Calculated properties

Formula  Case  Theory  Remark  qB(reacting O, TS) from Bader charge analysis [e]  qB(reacting H, TS) from Bader charge analysis [e]  qB(reacting Ru, TS) from Bader charge analysis [e]  qB(reacting C, TS) from Bader charge analysis [e]
amorphous SiO₂ with 4.1×10¹⁴ OH/cm²  reaction O-H* + Ru(PhEt)(Et-chd) → O-Ru(PhEt)(Et-chd·H)* (Ru(PhEt)(Et-chd) = (1-ethyl-1,4-cyclohexadiene)(ethylbenzene)ruthenium) at a full inhibitor layer of butylphosphonic acid (bound by BuPO3H2 + OH* → PC4H10O3* + H2O; 3.4 per nm²), less one molecule per cell,, 1.45 nm² supercell  r2SCAN+rVV10  a spectator ligand has slipped on or left its metal; an unconfirmed saddle; one patch of a glass that a learned potential made; the slab has a lower form  -1.56  0.07  0.77  -0.09